Calculated properties

r2SCAN predicts that the (001) surface of Li$_{2}$FeO$_{2}$ (C2/m, No. 12) has a surface formation energy of 0.6 J m-2.
r2SCAN predicts that the (101) surface of Rb$_{2}$PtH$_{4}$ (P4$_{2}$/mnm, No. 136) has a surface formation energy of 0.2 J m-2.
r²SCAN+rVV10 gives the (110) surface of Cs2NaBiCl6 (Fm-3m) a surface formation energy of 0.3 J m-2.
r2SCAN predicts that the (211) surface of CuCo5Se8 (F-43m) has a surface formation energy of 0.8 J m-2.
r2SCAN gives the (111) surface of Ni3GaN (Pm-3m) (no spin) a surface formation energy of 1.5 J m-2.
r²SCAN+rVV10 predicts that the (11-20) surface of Ba5Ru2O9I2 (R-3m) has a surface formation energy of 0.9 J m-2.
r2SCAN gives the (201) surface of GaAlO$_{3}$ (C2/c, No. 15) a surface formation energy of 1.4 J m-2.
r2SCAN predicts that the (111) surface of TiPt$_{2}$Zn (I4/mmm, No. 139) has a surface formation energy of 2.1 J m-2.
r2SCAN predicts that the (111) surface of Zr$_{6}$In$_{2}$N (Fm$\bar{3}$m, No. 225) has a surface formation energy of 1.5 J m-2.
r2SCAN gives the (130) surface of SiAs$_{2}$O$_{5}$ (Cmc2$_{1}$, No. 36) a surface formation energy of 0.0 J m-2.
r2SCAN predicts that the (001) surface of CoNi$_{2}$ (Cmcm, No. 63) has a surface formation energy of 2.2 J m-2.
r2SCAN predicts that the ($\bar{1}$22) surface of Hg$_{8}$Cd$_{7}$PdO$_{16}$ (P$\bar{1}$, No. 2) has a surface formation energy of 0.5 J m-2.